First-principles data

CoNi (space group R-3m), (11-20) surface, 6.1 Å film by DFT-LDA (remark: doubtful: it includes the strain energy of another functional's geometry) -> surface energy 3.31 J/m2
N3 Nb1 Ta2 (space group P-6m2), sulfur-on-nitrogen substitution (S_{N}) (next to 3 Nb and 3 Ta), 1/12 substitution by MACE-MPA-0 (machine-learned potential) -> substitution energy 2.30 eV
F1 Hf1 N1 (space group P-1) by DFT (PBE) -> lowest optical phonon at the zone centre (negative if imaginary) 102.4 cm⁻¹
(010) Ni1 Sb2 surface (space group Pnnm), 15.9-Å-thick slab by DFT-LDA -> surface energy 1.06 J/m2
Ta2WMo2 (space group I4mm) by PET-OMAD-S (machine-learned potential) -> elastic constant C44 70.98 GPa
In3 N8 Sc3 Y2 (space group Cmm2) by HSE06 hybrid DFT -> computed band gap 2.34 eV
antifluorite Li2S (space group Fm-3m) by DFT (PBEsol) -> lattice constant a 5.655 Å, density 1.688 g/cm³, mean distance to the nearest neighbour 2.449 Å, mean distance from S to its 8 nearest neighbours 2.449 Å; vs lab value: a = 5.708 Å (antifluorite), density 1.66 g/cm³
HfTi2N3 (space group Immm), (001) surface, 18.3 Å film by DFT (PBEsol) -> density of states within about 0.2 eV of the Fermi level 0.389 states/eV per atom